Cl6CuK2Rh in Fm-3m, No. 225 | DFT-r2SCAN | K 3p electron count per atom (filled states): 6.0 | barycentre of the filled part of the K 3p band referenced to the valence band edge E_v: -12.64 eV | Cu 3d electron count per atom (filled states): 9.7 | barycentre of the filled part of the Cu 3d band referenced to the valence band edge E_v: -1.03 eV | Rh 4d electron count per atom (filled states): 7.7 | barycentre of the filled part of the Rh 4d band referenced to the valence band edge E_v: -1.93 eV
CeS3Y2 in Immm, No. 71 | DFT-r2SCAN | distance between the nearest yttrium and sulfur atoms: 2.76 Å | distance between the nearest cerium and sulfur atoms: 2.81 Å
C17H16O2S in P-1, No. 2 | r2SCAN+SOC | E_g (r2SCAN+SOC): 3.18 eV
ScRu2Sb in Fm-3m | DFT-r2SCAN | single-crystal elastic constant C11: 362 GPa | single-crystal elastic constant C12: 117 GPa | single-crystal elastic constant C44: 110 GPa